Calculated properties

When PbMnPuO6 [P-31c] is calculated with DFT-r2SCAN, the heat of formation is -2.11 eV atom⁻¹.
We ran DFT-r2SCAN on Sc(TeO3)Cl [Pnma] and found that its heat of formation is -2.23 eV atom⁻¹.
When Rb3SrHg2Cl9 [P-3m1] is calculated with r2SCAN+rVV10, the heat of formation is -1.81 eV atom⁻¹.
We ran DFT-r2SCAN on RbKGa3 [I4/mmm] and found that its heat of formation is -0.22 eV atom⁻¹.
We ran r2SCAN+rVV10 on Cs2Cd2AsP [P4mm] and found that its heat of formation is -0.53 eV atom⁻¹.
When PuIBrCl [Imm2] is calculated with r2SCAN+rVV10, the heat of formation is -1.89 eV atom⁻¹.
We ran DFT-r2SCAN on Sr2HfPd3Sb4 [P-4m2] and found that its heat of formation is -0.82 eV atom⁻¹.
We ran DFT-r2SCAN on Sr2PtGe3 [Fmmm] and found that its heat of formation is -0.83 eV atom⁻¹.
We ran DFT-r2SCAN on Sr3Rh7Zn2 [R-3m] and found that its heat of formation is -0.35 eV atom⁻¹.
When Ba3SrAu3 [P21/m] is calculated with DFT-r2SCAN, the heat of formation is -0.67 eV atom⁻¹.
When Mg8PdBi2 [C2/m] is calculated with DFT-r2SCAN, the heat of formation is -0.20 eV atom⁻¹.
We ran DFT-r2SCAN on Fe2VS4 [P-1] and found that its heat of formation is -0.73 eV atom⁻¹.
When SrNi2B2C [I4/mmm] is calculated with DFT-r2SCAN, the heat of formation is -0.27 eV atom⁻¹.
We ran DFT-r2SCAN on Zr6PtAl2 [P-62m] and found that its heat of formation is -0.54 eV atom⁻¹.
When Mg3In7 [C2/m] is calculated with DFT-r2SCAN, the heat of formation is -0.08 eV atom⁻¹.
When Cs2EuBr4 [I4/mmm] is calculated with r2SCAN+rVV10, the heat of formation is -2.15 eV atom⁻¹.
We ran DFT-r2SCAN on Ca2Rh2Zn [C2/c] and found that its heat of formation is -0.46 eV atom⁻¹.
We ran r2SCAN+rVV10 on C4H12Cl4S2Zr [Cc] and found that its heat of formation is -0.63 eV atom⁻¹.
When Nb6WAl [Amm2] is calculated with DFT-r2SCAN, the heat of formation is -0.10 eV atom⁻¹.
When LaCu2ZnAl [I-4m2] is calculated with DFT-r2SCAN, the heat of formation is -0.31 eV atom⁻¹.
We ran DFT-r2SCAN on BaMgAl [I4/mmm] and found that its heat of formation is -0.16 eV atom⁻¹.
We ran DFT-r2SCAN on Mg2RhIrSn4 [Amm2] and found that its heat of formation is -0.37 eV atom⁻¹.
When TiRuAs [P-62m] is calculated with DFT-r2SCAN, the heat of formation is -0.77 eV atom⁻¹.
We ran r2SCAN+rVV10 on NaH4I [Immm] and found that its heat of formation is -0.45 eV atom⁻¹.
We ran DFT-r2SCAN on Ni2RhPt [I-4m2] and found that its heat of formation is -0.06 eV atom⁻¹.
We ran DFT-r2SCAN on BaSr2 [Immm] and found that its heat of formation is 0.00 eV atom⁻¹.
We ran DFT-r2SCAN on YPd4Au3 [Pmma] and found that its heat of formation is -0.50 eV atom⁻¹.
When YScAl2 [Fm-3m] is calculated with DFT-r2SCAN, the heat of formation is -0.43 eV atom⁻¹.
We ran DFT-r2SCAN on Ra3Co(CN)3 [P63/m] and found that its heat of formation is -0.62 eV atom⁻¹.
When C7H5N [C2/c] is calculated with r2SCAN+rVV10, the heat of formation is 0.20 eV atom⁻¹.
We ran r2SCAN+U+rVV10 on MgNiI4 [P2/m] and found that its heat of formation is -0.74 eV atom⁻¹.
We ran DFT-r2SCAN on Sr5Au5Zn2 [C2/m] and found that its heat of formation is -0.67 eV atom⁻¹.